{"formula": "NbKO₃", "sg": "Amm2", "case": "+4.5% [001]/[100] shear strain", "xc": "mBJ", "remark": "doubtful", "hole mass (harmonic mean over directions) [m_e]": 1.911}
{"formula": "CaGa4O7", "sg": "C2/c", "case": "+4.5% shear strain between [100] and [010]", "xc": "HSE06+BSE", "refractive index at 589 nm with excitons": 1.879}
{"formula": "F", "sg": "R3̄m", "case": "under 8 GPa pressure", "xc": "DFT (LDA)", "volume [Å³/atom]": 9}
{"formula": "La2CoLiC", "sg": "P4/mmm", "xc": "PBEsol+DMFT", "computed band gap [eV]": 0.0}
{"formula": "Au5Zn4Ge", "sg": "P4/mmm", "case": "at 8 GPa", "xc": "mBEEF", "density of states within about 0.2 eV of the Fermi level [states/eV per atom]": 0.212}
{"formula": "K2Ti4O9", "sg": "C2/m", "case": "+2.4% uniaxial strain along [010]", "xc": "DFT (PBEsol)", "hole mass (harmonic mean over directions) [m_e]": 4.389, "energy relative to the unstrained cell [meV/atom]": 4.082, "uniaxial stress, positive in tension [GPa]": 4.133}
{"formula": "VNb₃Se₁₀", "sg": "Pm", "xc": "DFT (PBEsol)", "computed band gap [eV]": 0.0}
{"formula": "Ni₅CoSi₃", "sg": "I4̄m2", "xc": "DFT (r2SCAN)", "computed band gap [eV]": 0.0}
{"formula": "RhZnTe", "sg": "F4̄3m", "case": "in the MnRhTe lattice", "xc": "DFT (PBEsol)", "mean distance to the nearest neighbour [Å]": 2.624, "mean distance from the Zn site to its 4 nearest neighbours [Å]": 2.624}
{"formula": "NiCuCoTi", "sg": "F4̄3m", "xc": "PET-OMat-S (machine-learned potential)", "remark": "doubtful: the cell is unstable against strain in DFT", "elastic constant C11 [GPa]": 138.9, "elastic constant C12 [GPa]": 180.8, "elastic constant C44 [GPa]": 98.57}
{"formula": "NiMnCo₂Fe₆", "sg": "I4mm", "case": "I4mm ordering, 57% unlike pairs", "xc": "DFT (PBEsol)", "formation energy [eV/atom]": 0.0}
{"formula": "Mg₃S₂Se", "sg": "P4̄m2", "xc": "DFT (PBEsol)", "volume [Å³/atom]": 24}